{"formula": "unsaturated Si bond on an Si atom bonded to one Ge, one O and one Si near the interface of HfO2/SiO2 on Si0.75Ge0.25(001) with the in-plane lattice constant of Si", "case": "0.6 Å into the Si0.75Ge0.25 from interface 1, the upper (001) face of Si0.75Ge0.25 against SiO2, total charge +1, reaction: Si-H → H in one of that atom's back bonds", "xc": "r2SCAN", "remark": "one path at one site in one model; the same calculation in HSE06 missed its lab check", "relative energy of the transition state, referenced to the neutral passivated site and a Si0.75Ge0.25 VBM hole [eV]": 2.19}